First-principles data

Task: estimate the GGA-PBEsol result for Sc-substituted GaN in the rocksalt structure (Sc cation-site fraction 41.7%) (cell and ions relaxed to zero stress, single Ga28Sc20N48 SQS cell) (remark: the same calculation in r2SCAN+rVV10 missed its lab check).
Answer: energy relative to the wurtzite-type (B4) structure 217.3 meV per formula unit